First-principles data

scalar-relativistic ωB97M-V predicts that a single gas-phase pair of neutral P and Cl atoms (lowest electronic state found, classical scattering by the repulsive part of the potential, by centre-of-mass energy) (remark: not checked against measurements) has a momentum-transfer cross section (at 100 eV) of 3.23 Å², a momentum-transfer cross section (at 300 eV) of 1.77 Å², a momentum-transfer cross section (at 1000 eV) of 0.772 Å² and a momentum-transfer cross section (at 3000 eV) of 0.326 Å².
scalar-relativistic MP2 predicts that a single gas-phase pair of neutral C and Co atoms (lowest electronic state found, classical scattering by the repulsive part of the potential, by centre-of-mass energy) (remark: not checked against measurements; far from CCSD(T), as second order isn't enough) has a momentum-transfer cross section (at 100 eV) of 1.73 Å², a momentum-transfer cross section (at 300 eV) of 1.05 Å², a momentum-transfer cross section (at 1000 eV) of 0.498 Å² and a momentum-transfer cross section (at 3000 eV) of 0.204 Å².
scalar-relativistic LDA gives a single gas-phase pair of neutral Mg and Ar atoms (lowest electronic state found, classical scattering by the repulsive part of the potential, by centre-of-mass energy) (remark: not checked against measurements) a momentum-transfer cross section (at 100 eV) of 3.07 Å², a momentum-transfer cross section (at 300 eV) of 1.55 Å², a momentum-transfer cross section (at 1000 eV) of 0.702 Å² and a momentum-transfer cross section (at 3000 eV) of 0.285 Å².
scalar-relativistic PBE0 gives an isolated pair of neutral Al and Cl atoms (lowest electronic state found, classical scattering by the repulsive part of the potential, by centre-of-mass energy) (remark: not checked against measurements) a momentum-transfer cross section (at 100 eV) of 3.03 Å², a momentum-transfer cross section (at 300 eV) of 1.58 Å², a momentum-transfer cross section (at 1000 eV) of 0.717 Å² and a momentum-transfer cross section (at 3000 eV) of 0.293 Å².
scalar-relativistic MP2 predicts that a single gas-phase pair of neutral F and Al atoms (lowest electronic state found, classical scattering by the repulsive part of the potential, by centre-of-mass energy) (remark: not checked against measurements) has a momentum-transfer cross section (at 100 eV) of 2.11 Å², a momentum-transfer cross section (at 300 eV) of 1.10 Å², a momentum-transfer cross section (at 1000 eV) of 0.454 Å² and a momentum-transfer cross section (at 3000 eV) of 0.181 Å².
scalar-relativistic r2SCAN predicts that a single gas-phase pair of neutral K and Xe atoms (lowest electronic state found, classical scattering by the repulsive part of the potential, by centre-of-mass energy) (remark: not checked against measurements) has a momentum-transfer cross section (at 100 eV) of 5.35 Å², a momentum-transfer cross section (at 300 eV) of 3.04 Å², a momentum-transfer cross section (at 1000 eV) of 1.47 Å² and a momentum-transfer cross section (at 3000 eV) of 0.717 Å².
scalar-relativistic MP2 predicts that an isolated pair of neutral W and Bi atoms (lowest electronic state found, classical scattering by the repulsive part of the potential, by centre-of-mass energy) (remark: not checked against measurements; less sure, as one determinant describes the pair poorly) has a momentum-transfer cross section (at 100 eV) of 6.08 Å² and a momentum-transfer cross section (at 300 eV) of 3.97 Å².
scalar-relativistic ωB97M-V predicts that a single gas-phase pair of neutral F and Te atoms (lowest electronic state found, classical scattering by the repulsive part of the potential, by centre-of-mass energy) (remark: not checked against measurements) has a momentum-transfer cross section (at 100 eV) of 3.25 Å², a momentum-transfer cross section (at 300 eV) of 1.98 Å², a momentum-transfer cross section (at 1000 eV) of 0.968 Å² and a momentum-transfer cross section (at 3000 eV) of 0.450 Å².
scalar-relativistic LDA predicts that a single gas-phase pair of neutral Pd and Ir atoms (lowest electronic state found, classical scattering by the repulsive part of the potential, by centre-of-mass energy) (remark: not checked against measurements) has a momentum-transfer cross section (at 100 eV) of 5.01 Å², a momentum-transfer cross section (at 300 eV) of 3.38 Å², a momentum-transfer cross section (at 1000 eV) of 2.02 Å² and a momentum-transfer cross section (at 3000 eV) of 1.15 Å².
scalar-relativistic CCSD(T) gives a single gas-phase pair of neutral B and Ga atoms (lowest electronic state found, classical scattering by the repulsive part of the potential, by centre-of-mass energy) (remark: not checked against measurements) a momentum-transfer cross section (at 100 eV) of 2.02 Å², a momentum-transfer cross section (at 300 eV) of 1.08 Å², a momentum-transfer cross section (at 1000 eV) of 0.486 Å² and a momentum-transfer cross section (at 3000 eV) of 0.193 Å².
scalar-relativistic Hartree-Fock gives an isolated pair of neutral B and F atoms (lowest electronic state found, classical scattering by the repulsive part of the potential, by centre-of-mass energy) (remark: not checked against measurements) a momentum-transfer cross section (at 100 eV) of 1.16 Å², a momentum-transfer cross section (at 300 eV) of 0.624 Å², a momentum-transfer cross section (at 1000 eV) of 0.219 Å² and a momentum-transfer cross section (at 3000 eV) of 0.0710 Å².
scalar-relativistic LDA gives a single gas-phase pair of neutral Ga and Pt atoms (lowest electronic state found, classical scattering by the repulsive part of the potential, by centre-of-mass energy) (remark: not checked against measurements) a momentum-transfer cross section (at 100 eV) of 4.54 Å², a momentum-transfer cross section (at 300 eV) of 2.98 Å², a momentum-transfer cross section (at 1000 eV) of 1.69 Å² and a momentum-transfer cross section (at 3000 eV) of 0.951 Å².